First-principles data

[r2SCAN] ordered TiVSi1.5Ge0.5 (space group Pm), uniaxial strain ∥ [010]: -1%: V/N = 14.1 Å³/atom
[PBE] RuPd (space group P4/mmm): ΔE_f = 0.27 eV per atom